Calculated properties

1. HfTaNb (space group P3m1, #156): r2SCAN meta-GGA lattice constant a 4.746 Å, c-axis lattice parameter 2.968 Å, crystallographic density Dx 12.97 g cm⁻³, average nearest-neighbor distance ⟨dNN⟩ 2.865 Å, closest atom–atom distance 2.830 Å
2. VZn7 (space group Fm-3m, #225), neutral Zn monovacancy (next to 2 V and 10 Zn), periodic cell with 32 atoms: r2SCAN meta-GGA (remark: doubtful: two programs disagree under PBEsol) net spin magnetization integrated over the cell 2.462 μB, maximum local spin moment 1.540 μB